HSEsol run on KMgTlSb₂ (I4̄m2) finished: magnetic moment per atom = 0.00 Bohr magnetons per atom
PBE run on ZnNiMn₂F₈ (Immm) finished: magnetic moment per atom = 0.67 Bohr magnetons per atom
r2SCAN run on Sr₂CaAl₃Si₃ (P6̄2m) finished: magnetic moment per atom = 0.00 Bohr magnetons per atom
r2SCAN run on CuN₂I (Pmn2₁) finished: magnetic moment per atom = 0.00 Bohr magnetons per atom
PBE run on SrWO₄ (Cmcm) finished: magnetic moment per atom = 0.00 Bohr magnetons per atom
r2SCAN run on rhombohedral ZnIn2S4 (R3m) finished: magnetic moment per atom = 0.00 Bohr magnetons per atom
PBE run on ZrTi2Nb6 (I4/mmm) finished: magnetic moment per atom = 0.00 Bohr magnetons per atom
r2SCAN run on Gd₃Pd₂Au₇ (P4/mmm) finished: magnetic moment per atom = 0.00 Bohr magnetons per atom
r2SCAN run on VCr₂B₂ (Pmma) finished: magnetic moment per atom = 0.00 Bohr magnetons per atom
r2SCAN run on Na5(C2)(CN)(CN2) (Imm2) finished: magnetic moment per atom = 0.00 Bohr magnetons per atom
HSE06 run on RbSc₂F₇ (P4/mmm) finished: magnetic moment per atom = 0.00 Bohr magnetons per atom
r2SCAN+U run on Bi₂CoFeO₆ (P2/c) finished: magnetic moment per atom = 0.00 Bohr magnetons per atom